With r2SCAN, we obtain for a Ga atom (bonded to 4 O; 3.26 Å from the defect) at an O vacancy holding one H (charge -1; as H on metal; the missing O was bonded to 1 Ga and 2 Zn; nearest metals Zn at 1.6 Å, Ga at 1.7 Å, Zn at 2.1 Å, Zn at 3.2 Å and Ga at 3.3 Å) in amorphous In-Ga-Zn oxide (In:Ga:Zn = 1:1:2) (remark: not checked against measurements; a learned potential made the glass; it may ionize in a larger cell; metals trap two of the electrons, and in HSE06 such forms are almost never as stable as charge +1; without the cell's charged background, about 0.2 eV higher per unit of positive charge; with the core hole its sign may differ) a Ga 1s BE shift (initial state only) vs. mean Ga BE of the defect-free film of -0.21 eV and an initial-state Ga 1s core-level binding energy shift relative to the same atom in the defect-free structure of -0.20 eV.
With PBEsol on HSE06 geometries, we obtain for the complex formed by an Al-for-Ga substitution and a Mg-for-Ga substitution in monoclinic gallium(III) oxide (charge 0, spin 1/2, on the Ga site with 6 O at a mean 2.00 Å and the Ga site with 6 O at a mean 2.00 Å, about C1 symmetry, nucleus: Al with 6 O at 1.88 to 2.00 Å, part of the defect, 2.0 Å from the atom with the most spin) a ²⁷Al nuclear quadrupole coupling constant (NQCC) of 3.11 MHz and a net spin within the atom's Voronoi cell of -0.005 electrons.
Calculations on the reactant complex of the gas-phase abstraction MoO2(acac)2 + OH → MoO2(CH3C(O)CHC(CH2)O)(acac) + H2O (doublet; acac: acetylacetonate) with PW6B95-D3(BJ)//ωB97X-D3(BJ) (remark: not checked against measurements) yield a 298 K enthalpy referenced to the isolated reactants of -38.1 kJ mol⁻¹.
Calculations on a free-standing (101) film of 8 cation layers cut from polar orthorhombic (Pca21) HfO2 (polar axis c, with 4 H2O taken up on each face per 36 Å² cell) with LDA on r2SCAN+rVV10 geometries (remark: not checked against measurements; it may have no barrier to the lower form; some molecules are loosely bound and turn easily; sensitive to the arrangement of H; only metastable) yield a vacuum level difference between the polar faces (positive minus negative) of -1.12 eV.
Calculations on the reaction Al (second layer) + Ge (top layer) → Al (top layer) + Ge (second layer) (direct exchange between the top two layers; the two bonded atoms swap places directly, with no adatom or vacancy to help) on clean Si(001)-(2×1) capped with a single atomic layer of Ge (periodic surface cell, 2.36 nm²) with transition-state theory on HSE06-D3(BJ)//r2SCAN+rVV10 (remark: not checked against measurements; its electronic state is in doubt; the reference surface relaxed to a lower form) yield a common logarithm of the reaction rate constant over the barrier (s⁻¹) at T = 400 °C of 4.3, a common logarithm of the reaction rate constant over the barrier (s⁻¹) at T = 600 °C of 6.5, a common logarithm of the reaction rate constant over the barrier (s⁻¹) at T = 800 °C of 7.8 and a common logarithm of the reaction rate constant over the barrier (s⁻¹) at T = 1000 °C of 8.8.
Calculations on interstitial In near the a-Al2O3/a-InGa3Zn2O8 interface (on the a-Al2O3 side, 4.9 Å from interface 2, bonds to O: 5 at charge +3, 2 at charge +1) with TASK (remark: one site in one model; a metastable level in HSE06; includes a wider rearrangement of the stack; the defect moves or rebonds away from this site; the same calculation in HSE06 missed its lab check) yield an E(+3/+2) − EV, with EV of amorphous InGa3Zn2O8 of 2.17 eV and an E(+2/+1) − EV, with EV of amorphous InGa3Zn2O8 of 2.37 eV.
Calculations on the third transition state in the aqueous cleavage of the Si-O bond of Si(CH3)2F-OSiH3 (a cluster model of a low-k organosilicate) by water (3 further explicit waters, in pure water, associative path; at this point: Si-O breaks and H transfer) with B3LYP-D4/C-PCM yield a distance between the central Si and the leaving O of 1.954 Å and a magnitude of the imaginary vibrational frequency of 294 cm^-1.
With HSE06 on r2SCAN geometries, we obtain for a Ga atom (bonded to 5 O; to 4 O without the defect; 3.47 Å from the defect) at an O vacancy (charge +2; the missing O was bonded to 3 Ga; nearest metals Ga at 1.8 Å, Ga at 2.1 Å, Ga at 2.8 Å, In at 3.1 Å and Ga at 3.5 Å) in amorphous ternary oxide containing indium and gallium in a mole ratio of 1 to 2 (remark: such values missed their lab check; a learned potential made the glass) a gallium-71 quadrupolar coupling C_Q of -22.9 MHz.